First-principles data

* ordered MgPbP$_{1.5}$As$_{0.5}$ in C2: PBEsol incompressibility 51 GPa
* ordered GeS$_{1.5}$Se$_{0.5}$, two-dimensional (2D) nanosheet: r2SCAN (remark: doubtful) m$_{e}$* 0.28 m0
* PdPtFe6 in P-6m2: HSEsol magnetic moment per atom 2.45 Bohr magnetons per atom
* Sr$_{2}$CuZn$_{2}$Sb$_{3}$ in P6$_{3}$/mmc, 2 GPa: MACE-MPA-0+D3(BJ) (machine-learned potential) cell volume per atom 24.9 Å3/atom
* MgZrPt$_{4}$Ga$_{2}$ in Amm2, biaxially strained by +3% in the (001) plane: r2SCAN unit-cell edge length a 7.403 Å, cell length b 3.514 Å, lattice constant c 10.36 Å, ρ$_{calc}$ 12.76 g/cm^3, ⟨d$_{NN}$⟩ 2.642 Å, shortest Zr–neighbor distance in the first coordination shell 2.878 Å
* AuCl$_{3}$ in P2$_{1}$/c, -1% uniaxial strain parallel to [100]: GAM calculated smallest direct gap 1.426 eV
* Rh$_{2}$NiSe$_{6}$ in C2/m: PET-OMat-S (machine-learned potential) lowest optical phonon frequency at Γ (imaginary shown as negative) 68.28 cm⁻¹
* SmAg2Ge2 in I4/mmm: PBEsol+U+SOC magnetic moment per atom 1.18 Bohr magnetons per atom
* YRu$_{2}$GaC in Cmcm: HSE06 density of states within about 0.2 eV of the Fermi energy 0.605 states/eV per atom
* ordered Nb$_{3}$Al$_{0.5}$Ga$_{0.5}$ in Amm2: r2SCAN density of states within about 0.2 eV of the Fermi energy 0.532 states/eV per atom
* CrAu$_{5}$ in C2/m: LAK density of states within about 0.4 eV of the Fermi energy 0.341 states/eV per atom, highest spin moment of any atom 3.915 Bohr magnetons
* Hf3NbCu4 in P4/mmm: MACE-MPA-0 (machine-learned potential) formation energy per atom -0.03 eV atom⁻¹
* Ti$_{3}$Ru$_{4}$Ni$_{2}$Al$_{3}$ in P3m1: PET-OMat-S (machine-learned potential) VRH shear modulus G 92.11 GPa, E$_{Hill}$ 238.4 GPa, ΔE relative to the P$\bar{3}$m1 ordered structure (67% unlike pairs) 3.551 meV per atom, ν$_{VRH}$ 0.294, polycrystalline P-wave velocity 6.459 km s⁻¹, aggregate shear-wave velocity V$_{S}$ 3.489 km s⁻¹
* Ca$_{3}$ZnO$_{4}$ in Amm2: r2SCAN calculated smallest direct gap 2.792 eV
* PdAuCu3In in P3m1: r2SCAN-L (remark: doubtful: it includes the strain energy of another functional's geometry) formation energy per atom -0.09 eV atom⁻¹
* LiLuNiPb in F$\bar{4}$3m, +1.5% biaxial (001) strain at constant perpendicular cell length: rev-vdW-DF2 (remark: doubtful: the gap is so narrow that the bands may be inverted) m$_{e}$* 0.64 m0
* Ag2UO4 in Cmmm: LDA+U (remark: doubtful) directionally averaged hole effective mass (harmonic mean) 1.225 m0
* ScAgO$_{2}$ in P3m1: PBEsol formation energy per atom -2.24 eV atom⁻¹
* LiMnAsO in Pmma: HSE06 highest spin moment of any atom 3.362 Bohr magnetons
* MnCo$_{4}$Ga$_{3}$ in P4/mmm: PBEsol formation energy per atom -0.26 eV atom⁻¹
* ordered PtGe$_{0.5}$Si$_{0.5}$ in P4/nmm: PET-OMat-S (machine-learned potential) incompressibility 153 GPa
* CuZnBi in Cmcm: OFR2 density of states within about 0.2 eV of the Fermi energy 0.271 states/eV per atom
* Hf$_{2}$VPb in P4/mmm: TASK reflectivity at 589 nm 49.76 %, refractive index at 589 nm 3.123, extinction coefficient κ (λ = 589 nm) 2.804, refractive index at 193 nm 1.454, extinction coefficient κ (λ = 193 nm) 2.404
* C$_{4}$H$_{24}$Cl$_{2}$N$_{8}$NiO$_{8}$S$_{4}$ in P$\bar{1}$: rVV10 magnetic moment per atom 0.04 Bohr magnetons per atom